Simulation summary

Pb1 Sr1 Y1 in I4/mmm, spin-unpolarized
functional: r²SCAN
formation energy: -0.66 eV per atom

B9 Ga4 N9 Se4 in R-3m
functional: r²SCAN+rVV10
formation energy: -1.18 eV per atom

Li4 O4 Si1 in Cmcm
functional: HSE06
formation energy: -2.45 eV per atom
measured: Li4 O4 Si1 (P21/m): formation enthalpy = -552.5 kcal/mol (298 K)

Co1 Os3 Re4 in Amm2
functional: r²SCAN
formation energy: -0.06 eV per atom

Se3 Y2 in Cmmm
functional: r²SCAN+rVV10
formation energy: -1.99 eV per atom

Ag1 S4 Ta1 Tl2 in Fddd
functional: r²SCAN+rVV10
formation energy: -0.71 eV per atom

As1 La1 S1 in Pnma
functional: r²SCAN
formation energy: -1.90 eV per atom

Si3ON3H in P21
functional: r²SCAN
formation energy: -1.41 eV per atom

B1 C1 Th3 in C2/m
functional: r²SCAN
formation energy: -0.33 eV per atom

Sc2Pd in P-62m
functional: PBE
formation energy: -0.59 eV per atom

Fe2 H3 Mn1 O10 Sn2 in Pmn21
functional: r²SCAN
formation energy: -1.59 eV per atom

Pd3 Ru1 Si4 Y2 in P-4m2
functional: r²SCAN
formation energy: -0.97 eV per atom